First-principles data

HISS run on hafnium tantalum antimonide Hf3TaSb4 in R3 (remark: doubtful) finished: energy of mixing ΔE_mix (reference states: HfSb and TaSb, both in space group P213) = -16.48 meV atom⁻¹